Simulation summary

H-adsorbed Si(100) (θ = 8.5 H/nm², clean starting surface: p(2×2), buckled dimers) (simulation cell with a 1.18 nm² cross-section parallel to the surface) was studied in r2SCAN+rVV10 (remark: a rebuilt layer, which a real surface needn't reach), where its n_bb,broken per simulation cell equals 1.
Within r2SCAN+rVV10, initially bare Cu(100), after adsorbing 15.8 N per nm² (1.01 nm² cell) (remark: a rebuilt layer, which a real surface needn't reach) is found to have a n_bb,broken per simulation cell of 56.
hydroxylated monoclinic HfO2(-111), with 2.3 terminal OH and 2.3 bridging OH per nm², after adsorbing 3.1 HF per nm² (1.31 nm² cell) was studied in r2SCAN+rVV10, where its n_bb,broken per simulation cell equals 0.0.